DFT results

When tetragonal BaMgSF2 [#99] is calculated with PBEsol (remark: without LO-TO splitting), the maximum zone-center phonon frequency (no LO-TO splitting) is 315 cm⁻¹.